Calculated properties

Within EAM (force field), gamma-CuTi-type ZrAg (remark: doubtful: it relaxed to a cell whose proportions differ from the given one's by over 8%) is found to have an elastic stiffness c44 of 62.65 GPa, a ν_VRH of 0.395, a polycrystalline P-wave velocity of 4.198 km/s, a S-wave velocity of the polycrystalline material of 1.751 km/s and a Debye characteristic temperature from elastic data of 216.0 K.